{"compound": "trigonal ordered In0.25Al0.75P0.25As0.75 (11-20) surface", "space_group": "No. 156", "system": "film thickness 4.0 Å", "method": "HISS", "EA [eV]": 3.5}
{"compound": "Cr6Rh5Pt", "space_group": "Immm", "system": "(001) surface, 11.2 Å film", "method": "PBEsol", "remark": "doubtful", "mean distance to the closest neighbouring atom [Å]": 2.589, "vertical distance between the film's topmost and bottommost nuclei [Å]": 9.394, "minimum distance between any two atoms [Å]": 2.573}
{"compound": "monoclinic Tl2MgSiTeSe3", "space_group": "No. 8", "method": "PET-OMat-S (machine-learned potential)", "highest phonon frequency at q = 0 for the cell used in the calculation [cm^-1]": 393.4, "ΔH_mix relative to MgTl2SiTe4 (I-42m) and MgTl2SiSe4 (I-42m) [meV/atom]": 1.311}
{"compound": "monoclinic HgCu2SiSeTe3", "space_group": "No. 8", "system": "substitutional In on the Hg site (In_{Hg}), 1 out of 4", "method": "SevenNet-0 (machine-learned potential)", "substitution energy E_sub [eV]": -0.4}
{"compound": "CrPd9Cu2", "space_group": "P4/mmm", "system": "neutral Pd-on-Cr antisite, 48-atom cell", "method": "r2SCAN", "remark": "not the ground state; doubtful", "net spin magnetisation per cell [μ_B]": 9.162}
{"compound": "rhombohedral IrFe3Sc2", "space_group": "No. 166", "system": "neutral Fe vacancy (V_{Fe}), 24-atom supercell, referenced to the pure elements", "method": "PBEsol", "formation energy E_f [eV]": 2.2}
{"compound": "V5Al4", "space_group": "I4/mmm", "system": "(110) surface, 12.2 Å film", "method": "r2SCAN", "mean distance to the closest neighbouring atom [Å]": 2.570, "vertical distance between the film's topmost and bottommost nuclei [Å]": 10.12, "minimum distance between any two atoms [Å]": 2.519}
{"compound": "SrMgAg2Ga2", "system": "(10-10) film, about 12 Å thick, with Zn for the outermost Ag", "method": "PBEsol", "work function [eV]": 4.1}
{"compound": "cubic ordered AlSb0.75P0.25", "space_group": "No. 215", "system": "neutral Al vacancy (V_{Al}), calculated in a cell of 32 atoms", "method": "PBEsol", "average nearest-neighbor outward relaxation at the defect site [Å]": -0.254, "largest displacement magnitude among host-lattice atoms [Å]": 0.333}
{"compound": "hexagonal Zn2Sc", "space_group": "No. 189", "system": "substitutional W on the Sc site (W_{Sc}), 1 out of 9", "method": "r2SCAN", "substitution energy E_sub [eV]": 2.6}
{"compound": "PdSe6I2", "system": "substitutional Bi on the Se site (Bi_{Se}) (site 2 of 3) in a sheet, 1 out of 24", "method": "r2SCAN+D3(BJ)", "unit cell dimension a [Å]": 4.438, "unit cell dimension b [Å]": 8.723, "separation of the outermost nuclei along the surface normal [Å]": 4.567, "mean distance between the dopant and its 2 nearest neighbours [Å]": 2.783, "ΔA_atom/A_atom [%]": -0.118}
{"compound": "rhombohedral ordered InSe0.875S0.125", "space_group": "No. 160", "method": "GW (G0W0@r2SCAN)", "theoretical electronic band gap [eV]": 1.4}
{"compound": "rhombohedral ordered Ga0.2Al0.8P0.4As0.6 (11-20) surface", "space_group": "No. 160", "system": "film thickness 4.0 Å", "method": "PBEsol", "EA [eV]": 3.8}
{"compound": "inverse Heusler CoFe2Ge (110) surface", "system": "film thickness 8.0 Å", "method": "r2SCAN", "theoretical electronic band gap [eV]": 0.0}
{"compound": "PdAg5Sn2", "space_group": "P3m1", "system": "(11-20) surface, 6.1 Å film", "method": "PBEsol", "surface energy [J m⁻²]": 0.7}
{"compound": "tetragonal ordered Rb0.5K0.5HI2", "space_group": "No. 97", "method": "WC", "remark": "doubtful: it includes the strain energy of another functional's geometry", "ΔH_mix relative to KHI2 (I4/mcm) and RbHI2 (I4/mcm) [meV/atom]": 1.817}